{"formula": "Y₇Zr₈NbN₁₆", "sg": "P1̄", "xc": "DFT-r2SCAN", "K_0 [GPa]": 220}
{"formula": "TiFe₇(411) surface", "sg": "Im3̄m", "xc": "DFT-r2SCAN", "γ_surf [J m⁻²]": 2.53}